Simulation summary

compound, case, theory, remark, result
"dimerized Si(100) (2×1) with a monolayer of H, one on each dimer atom", "Br atom (bonded to Si of the surface; one of 2 alike) of reacted Br2 (split into 2 × Br (on Si)), coverage 0.85 per nm²", r2SCAN ΔSCF on r2SCAN+rVV10 geometries, "its lab check passed, but had no case like this; other products may be lower", "core-level Br 3d5/2 binding energy (from the vacuum level of the adsorbate-free surface, calibrated to one measured line) 74.07 eV"
bare NiAl(110) surface, "Br atom (bonded to 2 Ni and Al of the surface) of reacted SiBr4 (split into Br3Si (on Al and Ni) and Br (on Al and Ni)), coverage 1.08 per nm²", RPBE ΔSCF on r2SCAN+rVV10 geometries, "its lab check passed, but had no case like this; other products may be lower", "core-level Br 3d5/2 binding energy (from the Fermi level, calibrated to one measured line) 69.34 eV"
bare (110)-oriented tungsten surface, "Br atom (bonded to 3 W of the surface) of reacted HBr (split into Br (on W) and H (on W)), coverage 0.88 per nm²", PBEsol ΔSCF on r2SCAN+rVV10 geometries, "its lab check passed, but had no case like this; other products may be lower", "core-level Br 3d5/2 binding energy (from the Fermi level, calibrated to one measured line) 69.92 eV"
bare (111)-oriented iridium surface, "Br atom (in Br2Si; bonded to Si) of reacted SiBr4 (split into Br2Si (on Ir) and 2 × Br (on Ir)), coverage 0.98 per nm²", RPBE ΔSCF on r2SCAN+rVV10 geometries, "its lab check passed, but had no case like this; other products may be lower", "core-level Br 3d5/2 binding energy (from the Fermi level, calibrated to one measured line) 69.17 eV"
gaseous indium tribromide (InBr3), "Br atom (bonded to In; one of 3 alike), isolated molecule", RPBE ΔSCF on r2SCAN+rVV10 geometries, "its lab check passed, but lacked some of these elements", "core-level Br 3d5/2 binding energy (from the vacuum level, calibrated to one measured line) 75.99 eV; core-level Br 3d5/2 binding-energy shift (relative to Br bonded to H in gaseous HBr) -1.37 eV"
bare AlN(10-10) surface, "Br atom (bonded to H, and to Al of the surface) of intact adsorbed HBr, coverage 1.08 per nm²", HSE06 ΔSCF on r2SCAN+rVV10 geometries, "its lab check passed, but had no case like this; at best metastable, as a reacted form is lower", "core-level Br 3d5/2 binding energy (from the vacuum level of the adsorbate-free surface, calibrated to one measured line) 76.87 eV"
pristine monoclinic HfO2(-111), "Br atom (bonded to H, and to Hf of the surface) of intact adsorbed HBr, coverage 0.76 per nm²", HSE06 ΔSCF on r2SCAN+rVV10 geometries, "its lab check passed, but had no case like this; at best metastable, as a reacted form is lower", "core-level Br 3d5/2 binding energy (from the vacuum level of the adsorbate-free surface, calibrated to one measured line) 76.92 eV"
α-cristobalite SiO2(101) slab with single (Q3) silanols at a coverage of 4.9 nm⁻², "Br atom (bonded to Zr; one of 4 alike) of intact adsorbed ZrBr4, coverage 0.61 per nm²", HSE06 ΔSCF on r2SCAN+rVV10 geometries, "its lab check passed, but had no case like this", "core-level Br 3d5/2 binding energy (from the vacuum level of the adsorbate-free surface, calibrated to one measured line) 74.64 eV"